Calculated properties

formula	space group	system	functional	remark	result	experiment
Pt5PdLa4Ca2	No. 139	-	PET-OMat-S (machine-learned potential)	-	isotropic shear modulus μ (Hill approximation) 22.61 GPa; Hill Young's modulus E_H 61.22 GPa; highest Γ-point phonon frequency of the simulation cell 195.8 1/cm; enthalpy of mixing ΔH_mix from the P4/mmm end members CaLa2Pd3 and CaLa2Pt3 -2.002 meV atom⁻¹; VRH Poisson's ratio 0.354; polycrystalline longitudinal sound velocity 3.166 km s⁻¹	-
NiAs-type MgSe	P63/mmc	-	PBEsol	-	isotropic shear modulus μ (Hill approximation) 35.19 GPa; Hill Young's modulus E_H 89.34 GPa; elastic stiffness constant C11 113.3 GPa; elastic stiffness constant C12 46.78 GPa; elastic stiffness constant C13 29.91 GPa	-
zinc-blende copper(I) bromide	-	-	PBEsol	-	isotropic shear modulus μ (Hill approximation) 12.49 GPa; Hill Young's modulus E_H 34.83 GPa; elastic stiffness constant C11 64.24 GPa; elastic stiffness constant C12 50.35 GPa; elastic stiffness constant C44 18.49 GPa	C11 43.5 GPa, C12 34.9 GPa, C44 14.7 GPa
platinum(II) sulfate (PtSO4)	No. 82	-	PBEsol	-	isotropic shear modulus μ (Hill approximation) 45.02 GPa; Hill Young's modulus E_H 109.4 GPa; elastic stiffness constant C11 267.8 GPa; elastic stiffness constant C12 -50.75 GPa; elastic stiffness constant C13 35.87 GPa	-
NaK2As	No. 216	-	PET-OMat-S (machine-learned potential)	-	isotropic shear modulus μ (Hill approximation) 4.06 GPa; Hill Young's modulus E_H 11.27 GPa; elastic stiffness constant C11 23.38 GPa; elastic stiffness constant C12 12.97 GPa; elastic stiffness constant C44 3.44 GPa; VRH Poisson's ratio 0.386	-
ScYB4	No. 47	1 + 1 superlattice	PET-OMAD-S (machine-learned potential)	-	isotropic shear modulus μ (Hill approximation) 156.3 GPa; Hill Young's modulus E_H 356.3 GPa; VRH Poisson's ratio 0.140; polycrystalline longitudinal sound velocity 9.097 km s⁻¹; isotropic aggregate V_S 5.886 km s⁻¹; Debye characteristic temperature from elastic data 868.2 K	-
copper niobate (CuNb2O6)	No. 2	-	PBEsol	not the ground state	isotropic shear modulus μ (Hill approximation) 50.05 GPa; Hill Young's modulus E_H 129.7 GPa; maximum spin magnetic moment on a single atom 0.604 μ_B; VRH Poisson's ratio 0.295; polycrystalline longitudinal sound velocity 5.781 km s⁻¹; isotropic aggregate V_S 3.115 km s⁻¹	-
CeAg2CsCl6	No. 146	-	MACE-MPA-0 (machine-learned potential)	-	isotropic shear modulus μ (Hill approximation) 3.24 GPa; Hill Young's modulus E_H 9.19 GPa; elastic stiffness constant C11 26.09 GPa; elastic stiffness constant C12 17.48 GPa; elastic stiffness constant C13 15.96 GPa; elastic stiffness constant C33 23.35 GPa	-
NbMo4Pt2Cu	P-4m2	-	MACE-MPA-0 (machine-learned potential)	-	isotropic shear modulus μ (Hill approximation) 51.11 GPa; Hill Young's modulus E_H 142.6 GPa; elastic stiffness constant C11 371.9 GPa; elastic stiffness constant C12 191.3 GPa; elastic stiffness constant C13 137.9 GPa; elastic stiffness constant C33 358.9 GPa	-
Cs4AuCl3	Pm-3m	-	MACE-MPA-0 (machine-learned potential)	-	isotropic shear modulus μ (Hill approximation) 5.06 GPa; Hill Young's modulus E_H 13.29 GPa; elastic stiffness constant C11 23.45 GPa; elastic stiffness constant C12 6.06 GPa; elastic stiffness constant C44 3.46 GPa; highest Γ-point phonon frequency of the simulation cell 107.0 1/cm	-
Al2MgGeN4	No. 121	-	PBEsol	-	isotropic shear modulus μ (Hill approximation) 99.25 GPa; Hill Young's modulus E_H 251.8 GPa; elastic stiffness constant C11 264.3 GPa; elastic stiffness constant C12 131.1 GPa; elastic stiffness constant C13 151.2 GPa	-
ordered NbAs0.25P0.75	No. 5	-	PET-OMAD-S (machine-learned potential)	-	isotropic shear modulus μ (Hill approximation) 88.61 GPa; Hill Young's modulus E_H 227.0 GPa; highest Γ-point phonon frequency of the simulation cell 379.8 1/cm; enthalpy of mixing ΔH_mix from the I41md end members NbAs and NbP 8.909 meV atom⁻¹; VRH Poisson's ratio 0.281; polycrystalline longitudinal sound velocity 6.444 km s⁻¹	-
CuAuMg2	No. 225	-	MACE-MPA-0 (machine-learned potential)	-	isotropic shear modulus μ (Hill approximation) 29.29 GPa; Hill Young's modulus E_H 77.36 GPa; elastic stiffness constant C11 88.04 GPa; elastic stiffness constant C12 63.77 GPa; elastic stiffness constant C44 52.08 GPa; VRH Poisson's ratio 0.321	-
Al3NP2	No. 21	-	PBEsol	-	isotropic shear modulus μ (Hill approximation) 57.05 GPa; Hill Young's modulus E_H 146.2 GPa; VRH Poisson's ratio 0.281; empirical Vickers hardness estimate 8.614 GPa; polycrystalline longitudinal sound velocity 8.427 km s⁻¹; isotropic aggregate V_S 4.647 km s⁻¹	-
ordered HgS0.25Se0.5Te0.25	No. 121	-	PBEsol	-	isotropic shear modulus μ (Hill approximation) 14.45 GPa; Hill Young's modulus E_H 39.58 GPa; elastic stiffness constant C11 61.29 GPa; elastic stiffness constant C12 45.45 GPa; elastic stiffness constant C13 45.58 GPa; elastic stiffness constant C33 60.79 GPa	-
HgMg5O6	No. 123	-	MACE-MPA-0 (machine-learned potential)	-	isotropic shear modulus μ (Hill approximation) 68.01 GPa; Hill Young's modulus E_H 171.3 GPa; elastic stiffness constant C11 272.3 GPa; elastic stiffness constant C12 66.71 GPa; elastic stiffness constant C13 70.03 GPa; elastic stiffness constant C33 149.7 GPa	-
PbSrSeO6	No. 149	-	PET-OMat-S (machine-learned potential)	-	isotropic shear modulus μ (Hill approximation) 40.19 GPa; Hill Young's modulus E_H 103.7 GPa; elastic stiffness constant C11 181.0 GPa; elastic stiffness constant C12 89.93 GPa; elastic stiffness constant C13 39.24 GPa; elastic stiffness constant C33 100.1 GPa	-
CuAg3In	Cm	-	PET-OMAD-S (machine-learned potential)	-	isotropic shear modulus μ (Hill approximation) 24.01 GPa; Hill Young's modulus E_H 66.95 GPa; highest Γ-point phonon frequency of the simulation cell 168.4 1/cm; enthalpy of mixing ΔH_mix from the I4/m end members Ag4In and Cu4In 40.10 meV atom⁻¹; VRH Poisson's ratio 0.394; polycrystalline longitudinal sound velocity 3.685 km s⁻¹	-
YAg2KCl6	No. 148	-	PBEsol	-	isotropic shear modulus μ (Hill approximation) 5.50 GPa; Hill Young's modulus E_H 14.72 GPa; elastic stiffness constant C11 28.08 GPa; elastic stiffness constant C12 14.90 GPa; elastic stiffness constant C13 9.40 GPa	-
ZnCd6Te7	No. 160	-	Stillinger-Weber (force field)	-	isotropic shear modulus μ (Hill approximation) 19.92 GPa; Hill Young's modulus E_H 51.99 GPa; elastic stiffness constant C11 75.00 GPa; elastic stiffness constant C12 31.79 GPa; elastic stiffness constant C13 28.17 GPa; elastic stiffness constant C33 73.71 GPa	-
NbSi3C4	No. 160	-	PET-OMAD-S (machine-learned potential)	doubtful: the cell is unstable against strain in DFT	isotropic shear modulus μ (Hill approximation) 77.91 GPa; Hill Young's modulus E_H 207.3 GPa; elastic stiffness constant C11 387.6 GPa; elastic stiffness constant C12 99.76 GPa; elastic stiffness constant C13 106.0 GPa; elastic stiffness constant C33 440.9 GPa	-
Pd3Sr2	No. 71	-	PET-OMat-S (machine-learned potential)	-	isotropic shear modulus μ (Hill approximation) 22.93 GPa; Hill Young's modulus E_H 61.04 GPa; VRH Poisson's ratio 0.331; polycrystalline longitudinal sound velocity 3.644 km s⁻¹; isotropic aggregate V_S 1.831 km s⁻¹; Debye characteristic temperature from elastic data 211.9 K	-
Ga2BaTe4	No. 125	-	PET-OMAD-S (machine-learned potential)	-	isotropic shear modulus μ (Hill approximation) 13.38 GPa; Hill Young's modulus E_H 33.60 GPa; elastic stiffness constant C11 36.46 GPa; elastic stiffness constant C12 14.79 GPa; elastic stiffness constant C13 13.61 GPa; elastic stiffness constant C33 51.81 GPa	-
Si13C	No. 119	-	PET-OMat-S (machine-learned potential)	-	isotropic shear modulus μ (Hill approximation) 63.72 GPa; Hill Young's modulus E_H 156.1 GPa; elastic stiffness constant C11 180.8 GPa; elastic stiffness constant C12 39.78 GPa; elastic stiffness constant C13 62.25 GPa; elastic stiffness constant C33 161.4 GPa	-
Zn2PbSnSeTe3	No. 6	-	PBEsol	-	isotropic shear modulus μ (Hill approximation) 16.38 GPa; Hill Young's modulus E_H 43.04 GPa; VRH Poisson's ratio 0.314; polycrystalline longitudinal sound velocity 3.080 km s⁻¹; isotropic aggregate V_S 1.605 km s⁻¹; Debye characteristic temperature from elastic data 172.1 K	-
ZnSn3SeTe3	No. 38	-	PET-MAD-S 1.6 (machine-learned potential)	-	isotropic shear modulus μ (Hill approximation) 15.16 GPa; Hill Young's modulus E_H 38.45 GPa; highest Γ-point phonon frequency of the simulation cell 159.2 1/cm; VRH Poisson's ratio 0.268; polycrystalline longitudinal sound velocity 2.855 km s⁻¹; isotropic aggregate V_S 1.607 km s⁻¹	-
InAuTe2	No. 121	-	PET-MAD-S 1.6+D3(BJ) (machine-learned potential)	-	isotropic shear modulus μ (Hill approximation) 10.28 GPa; Hill Young's modulus E_H 26.78 GPa; elastic stiffness constant C11 36.58 GPa; elastic stiffness constant C12 28.80 GPa; elastic stiffness constant C13 11.63 GPa; elastic stiffness constant C33 31.53 GPa	-
Al3Co2Si	No. 224	-	PET-OMAD-S (machine-learned potential)	-	isotropic shear modulus μ (Hill approximation) 66.11 GPa; Hill Young's modulus E_H 170.9 GPa; highest Γ-point phonon frequency of the simulation cell 364.7 1/cm; enthalpy of mixing ΔH_mix from the Fm-3m end members CoSi2 and CoAl2 -19.88 meV atom⁻¹; VRH Poisson's ratio 0.292; polycrystalline longitudinal sound velocity 7.083 km s⁻¹	-
In2CdSiAsP3	No. 8	-	PET-OMAD-S (machine-learned potential)	-	isotropic shear modulus μ (Hill approximation) 32.23 GPa; Hill Young's modulus E_H 83.50 GPa; highest Γ-point phonon frequency of the simulation cell 449.3 1/cm; enthalpy of mixing ΔH_mix from the I-42m end members CdIn2SiAs4 and CdIn2SiP4 2.421 meV atom⁻¹; VRH Poisson's ratio 0.295; polycrystalline longitudinal sound velocity 4.861 km s⁻¹	-
Al2YSc2N5	No. 160	-	PET-OMAD-S (machine-learned potential)	-	isotropic shear modulus μ (Hill approximation) 147.2 GPa; Hill Young's modulus E_H 355.0 GPa; elastic stiffness constant C11 410.6 GPa; elastic stiffness constant C12 115.0 GPa; elastic stiffness constant C13 71.12 GPa; elastic stiffness constant C33 479.0 GPa	-
WTa2TiN4	No. 156	-	PET-OMAD-S (machine-learned potential)	-	isotropic shear modulus μ (Hill approximation) 194.1 GPa; Hill Young's modulus E_H 481.3 GPa; elastic stiffness constant C11 561.1 GPa; elastic stiffness constant C12 167.0 GPa; elastic stiffness constant C13 166.3 GPa; elastic stiffness constant C33 660.3 GPa	-
ordered Hf0.5Zr0.5Ge	No. 123	-	PET-OMAD-S (machine-learned potential)	-	isotropic shear modulus μ (Hill approximation) 54.71 GPa; Hill Young's modulus E_H 141.8 GPa; elastic stiffness constant C11 186.8 GPa; elastic stiffness constant C12 132.2 GPa; elastic stiffness constant C13 28.54 GPa; elastic stiffness constant C33 291.9 GPa	-